crystal  case  functional  remark  stable charge with the Fermi level at the VBM of amorphous In3GaZn2O8 [e]  stable charge with the Fermi level at the CBM of amorphous In3GaZn2O8 [e]
an In vacancy near the interface of amorphous HfO2 on amorphous In3GaZn2O8  3.2 Å into the amorphous In3GaZn2O8 from interface 1  TASK  one site in one model; shallow levels aren't counted; includes a wider rearrangement of the stack  1  -3
V_O with 2 added H near the a-Al₂O₃/a-In₃GaZn₂O₈ interface  0.4 angstroms inside the In₃GaZn₂O₈ (amorphous) from interface 1  HISS  one site in one model; shallow levels aren't counted; the passivant doesn't stay bonded at the defect  4  2